We ran HSE06 on r2SCAN geometries on an In atom (bonded to 4 O; to 5 O without the defect; 2.42 Å from the defect) at an O vacancy holding two H (charge +2; as one H on metal and a hydroxyl; the missing O was bonded to 2 In and 1 Ga; nearest metals Ga at 1.8 Å, In at 2.3 Å, In at 2.4 Å, Zn at 3.4 Å and Zn at 3.7 Å) in amorphous In-Ga-Zn-O (In:Ga:Zn = 5:1:6) (remark: such values missed their lab check, which had only other elements; a learned potential made the glass) and found that its ¹¹⁵In quadrupolar coupling constant C_Q is -293 MHz.